atomic Cl adsorbed on Si(100)-(2×1), with one F on each dimer atom, surface coverage 0.85 /nm² by r2SCAN+rVV10 (remark: a bond of the surface opens) -> shortest Cl(adsorbate)-Si(surface) bond length 2.05 angstrom